* TeP2O6F2 (space group P-3), sheet, 2 layers: N12-SX computed direct gap E_g,dir 5.492 eV
* strontium tin telluride (Sr₂SnTe₃) (space group C2/c, monoclinic): DFT (r2SCAN) E_form -1.42 eV per atom
* Ta-Fe-Al compound TaFe₄Al₃ (space group P4/mmm, tetragonal), neutral Ta-on-Al antisite (next to 5 Al, 8 Fe and 1 Ta), 32-atom cell: BEEF-vdW electronic DOS in a window of about ±0.4 eV centered on the Fermi energy 0.719 states/eV per atom, spin polarisation of the electronic states near the Fermi level -42.51 %, total spin magnetic moment of the cell 4.698 μ_B, largest local spin magnetic moment μ_spin 1.036 μ_B
* AlLa₄SSbSe (space group P1̄, triclinic): DFT (PBEsol) computed bandgap energy 0.00 eV